Simulation summary

sX-LDA gives the (110) surface plane of Ge3Si (space group P2_1/m) (H-terminated 10.1 Å slab) a calculated energy band gap of 1.44 eV. r2SCAN gives the (100) surface plane of Pb7S2Se2Te3 (space group P-1) (8.9 Å slab) a calculated energy band gap of 0.73 eV.